DFT results

Calculations on the (11-20) surface of ordered Sn0.5Ge0.25Si0.25 (R3m) (H-capped slab of thickness 4.3 Å) with PET-OMat-S (machine-learned potential) yield a surface energy relative to the bulk and H2 molecules of 0.264 J/m². Calculations on a neutral W-site vacancy (site 1 of 3) in W3NbS2Se6 (P3m1) (simulation box of 36 atoms) with rev-vdW-DF2 yield a density of states within about 0.4 eV of the Fermi level of 0.452 states/eV per atom. With EAM (force field), we obtain for the (010) surface of CuAl3 (C2/m) (5.6 Å film) a surface energy of 1.3 J/m2. Calculations on a neutral Nb-site vacancy in fluorite-type niobium dihydride (simulation box of 48 atoms) with DFT (PBEsol) yield a density of states within about 0.4 eV of the Fermi level of 0.363 states/eV per atom. With PBEsol+D3(BJ), we obtain for a neutral As-site vacancy in Ga2AsBi (P-4m2) (pure-element reservoirs, 32-atom supercell) (remark: doubtful: it includes the strain energy of another functional's geometry) a formation energy of 2.9 eV. With DFT (PBEsol), we obtain for V (vanadium) (Im-3m) a lattice constant a of 2.958 Å, a density of 6.536 g/cm³, a mean distance to the nearest neighbour of 2.562 Å and a shortest distance between two atoms of 2.562 Å. As measured, V (Im-3m) has a = 3.039 Å (bcc) and a density of 6110 kg/m³ (cubic, 298 K). With DFT (PBE), we obtain for the (10-10) surface of MoTiN2 (P-3m1) (5.0 Å slab) a surface energy of 1.8 J/m2. Calculations on AlInO3 (R32) with DFT (PBE) yield a formation energy of -2.2 eV/atom.